Computed values

When monoclinic Ag2 Au1 Pt1 (C2/m, No. 12) is calculated with DFT-r2SCAN, the free-carrier plasma frequency is 6.74 eV, the root-mean-square Fermi velocity is 9.23 ×10⁵ m/s, the interconnect figure of merit ρλ is 10.4 ×10⁻¹⁶ Ω m², the ωp,min is 6.50 eV, the maximum plasma energy ħω_p is 7.12 eV and the ρλ along the most favorable axis is 8.39 ×10⁻¹⁶ Ω m².
When orthorhombic Ru1 Ta11 (Immm, No. 71) is calculated with DFT-r2SCAN, the free-carrier plasma frequency is 6.02 eV, the root-mean-square Fermi velocity is 4.99 ×10⁵ m/s, the interconnect figure of merit ρλ is 7.21 ×10⁻¹⁶ Ω m², the ωp,min is 5.24 eV, the maximum plasma energy ħω_p is 6.94 eV and the ρλ along the most favorable axis is 5.49 ×10⁻¹⁶ Ω m².
We ran DFT-r2SCAN on monoclinic Ir2 Ni3 Rh3 (C2/m, No. 12) and found that its free-carrier plasma frequency is 4.77 eV, its root-mean-square Fermi velocity is 3.04 ×10⁵ m/s, its interconnect figure of merit ρλ is 7.38 ×10⁻¹⁶ Ω m², its ωp,min is 4.36 eV, its maximum plasma energy ħω_p is 5.39 eV and its ρλ along the most favorable axis is 6.15 ×10⁻¹⁶ Ω m².
When monoclinic Ga2 Mg2 Rh3 (C2/m, No. 12) is calculated with DFT-r2SCAN, the free-carrier plasma frequency is 4.84 eV, the root-mean-square Fermi velocity is 5.85 ×10⁵ m/s, the interconnect figure of merit ρλ is 12.9 ×10⁻¹⁶ Ω m², the ωp,min is 4.05 eV, the maximum plasma energy ħω_p is 5.21 eV and the ρλ along the most favorable axis is 11.3 ×10⁻¹⁶ Ω m².
We ran r²SCAN+rVV10 on orthorhombic Ba3 P4 Ta1 (Pnma, No. 62) and found that its free-carrier plasma frequency is 1.45 eV, its root-mean-square Fermi velocity is 4.45 ×10⁵ m/s, its interconnect figure of merit ρλ is 110 ×10⁻¹⁶ Ω m², its ωp,min is 0.20 eV, its maximum plasma energy ħω_p is 2.49 eV and its ρλ along the most favorable axis is 37.8 ×10⁻¹⁶ Ω m².
We ran DFT-r2SCAN on cubic C1 Ge1 Sc3 (Pm3̄m, No. 221) and found that its free-carrier plasma frequency is 3.11 eV, its root-mean-square Fermi velocity is 3.70 ×10⁵ m/s and its interconnect figure of merit ρλ is 19.2 ×10⁻¹⁶ Ω m².
We ran DFT-r2SCAN on orthorhombic Al5 Ca1 Pt2 (Immm, No. 71) and found that its free-carrier plasma frequency is 5.05 eV, its root-mean-square Fermi velocity is 8.22 ×10⁵ m/s, its interconnect figure of merit ρλ is 16.9 ×10⁻¹⁶ Ω m², its ωp,min is 4.69 eV, its maximum plasma energy ħω_p is 5.58 eV and its ρλ along the most favorable axis is 13.6 ×10⁻¹⁶ Ω m².
When cubic Bi12 Ca1 Pt4 (Im3̄, No. 204) is calculated with r²SCAN+rVV10, the free-carrier plasma frequency is 3.52 eV, the root-mean-square Fermi velocity is 5.38 ×10⁵ m/s and the interconnect figure of merit ρλ is 23.6 ×10⁻¹⁶ Ω m².